Calculated properties

- YB3O6 [P1]: r²SCAN+rVV10 enthalpy of formation -2.96 eV/atom
- KSr$_2$RuTc$_2$O$_9$ [I4/mmm, tetragonal]: HSE06 average volume per atom 12.1 Å³ per atom
- Ca$_2$FeRhO$_6$ [P2$_1$/c, monoclinic]: r²SCAN+U magnetic moment per atom 0.00 μB/atom
- Mg$_3$V$_2$O$_5$ [C2/m, monoclinic]: r²SCAN+U bulk modulus 174 GPa
- Y2MoO5(O2) [P21/c]: r²SCAN+rVV10 mass density 5.35 g cm⁻³, energy relative to competing phases 97 meV atom⁻¹, cohesive energy of the solid 6.31 eV/atom
- V$_4$MnFe$_2$ [I4/mmm, tetragonal]: r2SCAN modulus of elasticity in shear 82 GPa, elastic modulus 199 GPa
- ScNi$_4$Si$_3$ [P4/mmm, tetragonal]: r2SCAN average volume per atom 13.1 Å³ per atom
- Al$_2$HfS$_5$ [R3m, rhombohedral]: r²SCAN+rVV10 enthalpy of formation -1.44 eV/atom
- Be4ZrN4 [I4/m], (211) surface: r2SCAN surface energy 1.46 J/m2
- V$_2$PdZn [P4/mmm, tetragonal], double counting: fixed, bands: pbesol, kelvin: 600: PBEsol+DMFT at 600 K with a fixed double counting, paramagnetic DMFT gap in the paramagnetic phase 0.0 eV, mass renormalisation factor within DMFT 1.42, DMFT Sommerfeld coefficient C$_{el}$/T per formula unit 13.0 mJ/(mol K²), largest long-lived local moment along one axis in paramagnetic DMFT 0.48 Bohr magnetons, largest DMFT instantaneous on-site magnetic moment (z component) 2.01 Bohr magnetons
- Ti$_{11}$B$_{18}$C$_2$ [Immm, orthorhombic]: r2SCAN mass density 4.64 g cm⁻³, energy relative to competing phases 65 meV atom⁻¹, cohesive energy of the solid 6.78 eV/atom, total DOS at the Fermi energy 0.16 per eV per atom
- Mn$_2$Al$_5$ [P6$_3$/mmc, hexagonal]: r2SCAN bulk modulus 103 GPa